Simulation summary

RbPu₂Br₅ (I4/mcm)
functional: r2SCAN+rVV10
net magnetic moment μ: 1.50 Bohr magnetons per atom

Sr3CaIr2O9 (P21/c)
functional: DFT-r2SCAN
net magnetic moment μ: 0.27 Bohr magnetons per atom

CeOsGeH₂ (Cmcm)
functional: DFT-r2SCAN
net magnetic moment μ: 0.16 Bohr magnetons per atom

BaCo₄Ge₆ (I4̄2m)
functional: DFT-r2SCAN
net magnetic moment μ: 0.05 Bohr magnetons per atom

Rh₃Cu₄ (I4/mmm)
functional: DFT-r2SCAN
net magnetic moment μ: 0.00 Bohr magnetons per atom

KMo₃O₆(PO₄)₂ (P2₁/m)
functional: r2SCAN+U
net magnetic moment μ: 0.05 Bohr magnetons per atom

ordered UGa₁.₅Al₀.₅ (P6₃/mmc)
functional: DFT-r2SCAN
net magnetic moment μ: 0.00 Bohr magnetons per atom

C₂H₇CeO₈S (P1̄)
functional: r2SCAN+rVV10
net magnetic moment μ: 0.05 Bohr magnetons per atom

NiMn₂Fe₃(PO₄)₆ (P1)
functional: r2SCAN+U
net magnetic moment μ: 0.39 Bohr magnetons per atom

V₃Rh₃Pd₂ (Pmmm)
functional: DFT-r2SCAN
net magnetic moment μ: 0.00 Bohr magnetons per atom

Cs4Tc6Se13 (C2/c)
functional: r2SCAN+rVV10
net magnetic moment μ: 0.00 Bohr magnetons per atom

Ac₂MgMnS₅ (Cmc2₁)
functional: DFT-r2SCAN
net magnetic moment μ: 0.00 Bohr magnetons per atom

Ba₄InIr₃O₁₂ (C2/m)
functional: DFT-r2SCAN
net magnetic moment μ: 0.00 Bohr magnetons per atom

MoNi₃Pt₂ (C2/m)
functional: DFT-r2SCAN
net magnetic moment μ: 0.19 Bohr magnetons per atom

PdV3S6 (P-1)
functional: DFT-r2SCAN
net magnetic moment μ: 0.00 Bohr magnetons per atom

Ca4Pu3RuN8 (R-3m)
functional: DFT-r2SCAN
net magnetic moment μ: 0.62 Bohr magnetons per atom